compound & symmetry & case & method & energy of formation [eV per atom] \\
\hline
Pt8Zn & I4/mmm & - & r2SCAN meta-GGA & -0.18 \\
tetragonal B₄N₄NiPd₃Sr₄ & P-42m, tetragonal & - & r2SCAN meta-GGA & -0.94 \\
trigonal Cs₂N₈ScZr₅ & P-3m1, trigonal & - & r²SCAN+rVV10 & -1.65 \\
monoclinic CsIr₂O₄ & P2₁/m, monoclinic & - & r2SCAN meta-GGA & -1.03 \\
monoclinic N₂₉Ta₁₈ & Cm, monoclinic & spin-unpolarized & r2SCAN meta-GGA & -1.23 \\
triclinic FGdO₁₅Zr₇ & P1, triclinic & - & r2SCAN meta-GGA & -3.75 \\
rhombohedral Mo₂O₁₁Sb₂ & R32, rhombohedral & - & r²SCAN+rVV10 & -1.78 \\
CoRuP2 & P63/mmc & - & r2SCAN meta-GGA & -0.42 \\